PBE+D3(BJ) gives ordered TiSe1.5Te0.5 (P-3m1) a heat of formation of -1.01 eV/atom.
r²SCAN predicts that Ti8Mo4CN3 (P-3m1) (pressure: 16 GPa) has a relative change in volume ΔV/V0 of -6.654 %.
r²SCAN gives OsTeSe (Pmn21) a calculated lowest direct band-gap energy E_dir of 1.198 eV.
r²SCAN predicts that K4NiFe2O6 (C2/m) has a magnetic moment of 0.00 Bohr magnetons per atom.
PBE0@PBE gives MoSeTe (R3m) (+3% shear strain between [1-100] and [0001]) a calculated lowest direct band-gap energy E_dir of 2.577 eV.
PET-OMAD-S (machine-learned potential) gives Cs2TeSe2 (Cmc21) (+0.8% uniaxial strain along [010]) a V/N of 36.5 Å³/atom.
PBE+U predicts that LaFeTlO4 (Cmme) has a heat of formation of -2.18 eV/atom.
MACE-MPA-0 (machine-learned potential) gives ScBi2GaO6 (R-3) a stiffness matrix element C44 of 40.77 GPa, a Poisson's ratio (Hill) of 0.255, a longitudinal sound speed in the polycrystalline material of 4.679 km s⁻¹, a transverse elastic wave velocity in the polycrystal of 2.685 km s⁻¹ and a ΘD (elastic) of 373.9 K.
vdW-DF2 predicts that Ga2SbBi (P4mm) has an average Fermi velocity of 5.555 10⁵ m/s.
r²SCAN predicts that Pt3PdGeSi3 (Pm) has a shortest Pd nearest-neighbour distance of 2.463 Å and a distance from Pd to its farthest first-shell neighbor of 2.998 Å.
PBEsol gives InFe3O6 (R3) (biaxial ε∥ = -1.5%, (0001) plane) an a-axis length of 5.057 Å, a unit-cell edge length c of 14.05 Å, a mass per unit volume of 6.057 g/cm³, a mean distance to the closest neighbouring atom of 1.938 Å, a shortest Fe nearest-neighbour distance of 1.916 Å and a distance from Fe to its farthest first-shell neighbor of 2.116 Å.
PBE predicts that Na4P3Br3 (Imm2) (remark: doubtful) has a harmonic mean of the directional hole effective masses of 2.668 m_e.
PBE+D3 gives B1 AgCl a calculated energy band gap of 0.91 eV. Experiment gives it a band gap of 3.3 eV (approximate).
PBE gives Au3Zn2 (R-3m) (remark: doubtful) a DOS within ~0.2 eV of EF of 0.290 states/eV per atom.
PET-OMat-S+D3(BJ) (machine-learned potential) gives ordered VSnS3.5Se0.5 (P3m1) a lowest Γ-point phonon frequency excluding acoustic modes (imaginary reported as negative) of 20.01 1/cm.
PET-OMat-S (machine-learned potential) gives SiGe (P63mc) (-3% biaxial strain in the (0001) plane) a lowest Γ-point phonon frequency excluding acoustic modes (imaginary reported as negative) of 54.04 1/cm.
r²SCAN gives forsterite (Mg2SiO4) (Pnma) (at 5 GPa) a harmonic mean of the directional hole effective masses of 2.077 m_e.
r2SCAN+D3(BJ) gives Cu6AlSn (Pmm2) (remark: doubtful: it includes the strain energy of another functional's geometry) a heat of formation of -0.08 eV/atom.
PBEsol gives Al2AsP (R3m) (+1.5% biaxial strain in the (11-20) plane, other dimensions held) a static dielectric constant ε0 of 11.3.
HSE06 gives Li5F3Cl2 (R-3m) a calculated energy band gap of 6.24 eV.
LAK predicts that ScYN2 (P3m1) (pressure: 3 GPa) has a calculated lowest direct band-gap energy E_dir of 2.424 eV.
PBE predicts that LaAlNb2O8 (C2) (remark: doubtful) has a harmonic mean of the directional hole effective masses of 2.345 m_e.
SCAN gives a 2D sheet of Ba3SnO4 (remark: doubtful) an IP of 3.21 eV.
GFN1-xTB (tight binding) gives GeC7 (P-43m) a bulk modulus B of 383 GPa.